Calculated properties

titanium diboride in P6/mmm, vacancy-assisted W migration, on Ti's site, paired with a vacancy of Ti by RPBE on r2SCAN geometries (remark: not checked against measurements; activation energies built on it missed their lab check) -> migration barrier (within the (001) plane) 7.44 eV, upper bound on the migration barrier (in all three dimensions) 9.64 eV, top of the highest hop in which the guest moves (above the lowest guest-vacancy pair) 7.44 eV
nickel monosilicide in Pnma, vacancy-assisted Co migration, on Ni's site, paired with a vacancy of Ni, axes b < a < c by PBEsol on r2SCAN geometries (remark: not checked against measurements; activation energies built on it missed their lab check) -> migration barrier (along [010]) 2.62 eV, upper bound on the migration barrier (in all three dimensions) 2.96 eV, top of the highest hop in which the guest moves (above the lowest guest-vacancy pair) 2.62 eV